Computed values

* Y2CF2 (P-3m1, trigonal), at 300 K: DFT (r2SCAN) frequency below which phonons contribute 50% of κL in 100 nm grains 123 cm-1, frequency below which phonons contribute 90% of κL in 100 nm grains 252 cm-1
* sodium tantalum nitride NaTa3N5 (Cmcm, orthorhombic): r2SCAN+SOC (remark: The undoped crystal's own electrons and holes change the coefficient by 10 μV/K or more up to 10²¹ per cm³ at 300 K, up to 10²¹ at 600 K and up to 10²¹ at 900 K, and the second set's often at heavier doping and lower temperature too. Those values hang on the overlap, and on giving electrons and holes the same relaxation time. r2SCAN can close a real gap. HSE06 gives these bands no gap) intrinsic electrical conductivity divided by the relaxation time at room temperature 120 ×10¹⁸ per Ω m s, intrinsic electrical conductivity divided by the relaxation time at 600 K 120 ×10¹⁸ per Ω m s, intrinsic electrical conductivity divided by the relaxation time at 900 K 110 ×10¹⁸ per Ω m s
* δ1-LiZnPO4: DFT (r2SCAN) square of the largest thickness-shear coupling factor k 1.3 %, maximum e31,f 0.15 C/m2, maximum energy harvesting figure of merit 0.42 GPa
* Sr2GaGeN (P21/m, monoclinic), p-type conduction: r2SCAN+SOC (remark: The undoped crystal's own electrons and holes change the coefficient by 10 μV/K or more up to 10¹⁸ per cm³ at 300 K, up to 10¹⁹ at 600 K and up to 10²⁰ at 900 K, and the second set's often at heavier doping and lower temperature too. Those values hang on the gap, and on giving electrons and holes the same relaxation time. r2SCAN usually makes a gap too narrow. HSE06 gives these bands a gap of 0.50 eV) maximum power factor per unit relaxation time (PF/τ) for Seebeck magnitudes ≥ 100 μV/K at room temperature 8.7 ×10¹⁰ W/(m K² s)
* intermetallic SrPtIn2 (Cmcm, orthorhombic): DFT (r2SCAN) phonon energy at which the cumulative resistivity at 77 K reaches 50% of its total 9.4 meV
* Cu2MgGeTe4 (I-42m, tetragonal), p-type conduction: r2SCAN+SOC (remark: The undoped crystal's own electrons and holes change the coefficient by 10 μV/K or more up to 10¹⁸ per cm³ at 300 K, up to 10¹⁹ at 600 K and up to 10²⁰ at 900 K, and the second set's often at heavier doping and lower temperature too. Those values hang on the gap, and on giving electrons and holes the same relaxation time. r2SCAN usually makes a gap too narrow. HSE06 gives these bands a gap of 0.71 eV) S (300 K, doping 1e+18 cm⁻³) 411 μV K⁻¹, S (300 K, doping 1e+19 cm⁻³) 248 μV K⁻¹, S (300 K, doping 1e+20 cm⁻³) 93 μV K⁻¹, S (300 K, doping 1e+21 cm⁻³) 34 μV K⁻¹
* calcium bismuth zirconium oxide CaBi2ZrO6 (R3, rhombohedral): DFT (r2SCAN) (remark: signs depend on the cell's orientation) piezoelectric tensor component e11 -0.50 C/m2, piezoelectric tensor component e14 -0.94 C/m2, piezoelectric tensor component e15 -2.11 C/m2, piezoelectric tensor component e22 -2.21 C/m2, piezoelectric tensor component e31 -3.08 C/m2, piezoelectric tensor component e33 -2.17 C/m2
* 15R-SiC, C 1s: hybrid DFT (HSE06) electron binding energy with the valence band edge Ev taken as zero 280.84 eV
* thallium terbium selenide TlTbSe2 (R-3m, rhombohedral), electron carriers: r2SCAN+SOC S (600 K, doping 1e+18 cm⁻³) -743 μV K⁻¹, S (600 K, doping 1e+19 cm⁻³) -545 μV K⁻¹, S (600 K, doping 1e+20 cm⁻³) -348 μV K⁻¹, S (600 K, doping 1e+21 cm⁻³) -165 μV K⁻¹
* Y2O2(CN2) (P-3m1, trigonal), electron carriers: r2SCAN+SOC maximum power factor per unit relaxation time (PF/τ) for Seebeck magnitudes ≥ 100 μV/K at room temperature 4.1 ×10¹⁰ W/(m K² s), maximum power factor per unit relaxation time (PF/τ) for Seebeck magnitudes ≥ 100 μV/K at 600 K 21 ×10¹⁰ W/(m K² s)
* GeTe2 (I-42d, tetragonal): r2SCAN+rVV10 mean coefficient of linear thermal expansion at 1000 K 9.9 ppm/°C, mean coefficient of linear thermal expansion at 1300 K 9.9 ppm/°C
* magnesium mercury tin phosphide MgHgSn2P4 (I-4, tetragonal), at 300 K: r2SCAN+rVV10 frequency at 50% cumulative lattice thermal conductivity 26 cm-1, frequency at 90% cumulative lattice thermal conductivity 103 cm-1
* LaYCu2O2Se2 (P4mm, tetragonal): r2SCAN+SOC thermopower of the undoped material at 900 K assuming DOS-proportional scattering -900 μV K⁻¹
* CaZn2N2 (P-3m1), holes: r2SCAN+SOC maximum power factor per unit relaxation time (PF/τ) for Seebeck magnitudes ≥ 100 μV/K at room temperature 8.8 ×10¹⁰ W/(m K² s)
* magnesium indium sulfide Mg3In2S6 (R3, rhombohedral), p-type conduction: HSE06+SOC S (900 K, doping 1e+18 cm⁻³) 731 μV K⁻¹, S (900 K, doping 1e+19 cm⁻³) 533 μV K⁻¹, S (900 K, doping 1e+20 cm⁻³) 335 μV K⁻¹, S (900 K, doping 1e+21 cm⁻³) 139 μV K⁻¹
* YP5 (P21/m): DFT (r2SCAN) (remark: without LO-TO splitting) maximum zone-center phonon frequency (no LO-TO splitting) 506 cm-1